First-principles data

| crystal | symmetry | system | theory | result | measured |
|---|---|---|---|---|---|
| rhombohedral WS₂ | - | uniaxial strain ε = +1% along [11̄00] | HSE06+D3 | computed E_g (direct) 2.349 eV; E(ε) − E(0) 1.019 meV atom⁻¹; σ (uniaxial, tension positive) 2.410 GPa | unstrained WS2 (3R, R3m): smallest direct gap 2.06 eV (77 K, A exciton transition energy, exciton binding not added) |
| LiLuNiSi | F4̄3m | - | DFT-HSE06 | computed E_g (direct) 1.258 eV; reciprocal of the direction-averaged inverse hole effective mass 0.252 m_e | - |
| In2Al3P4Sb | Imm2 | - | DD-r2SCANH | computed E_g (direct) 1.809 eV | - |
| Be₃Pb₄S₃Se₄ | R3m | - | DFT-HSE06 | computed E_g (direct) 1.933 eV | - |
| CO2 | Pbcn | at 8 GPa | optB86b-vdW | computed E_g (direct) 6.773 eV | - |
| GeSe₂ | Fdd2 | - | SCAN+rVV10 | computed E_g (direct) 1.917 eV | GeSe2 (P21/c): band gap 2.5 eV (crystalline) |
| C₁₀H₁₆N₂O₂ | P1̄ | under 0.5 GPa | HSE06+D3(BJ) | computed E_g (direct) 4.201 eV | - |
| C₁₂H₂₄N₂S₂ | P1̄ | under 4.5 GPa | DFT (LDA) | computed E_g (direct) 1.862 eV | - |
| Zr₆MoWN₁₂ | Cm | uniaxial strain ε = +1.5% along [010] | DFT-HSE06 | computed E_g (direct) 2.764 eV | - |
| Y₃GaSe₄S₂ | P1 | +3.6% (001) biaxial strain | DFT-HSE06 | computed E_g (direct) 2.571 eV | - |
| CaSbAsO₆ | P312 | - | HSE12 | computed E_g (direct) 5.873 eV | - |
| C2F3N | Cmc21 | at 3 GPa | HSE06+D3 | computed E_g (direct) 8.711 eV | - |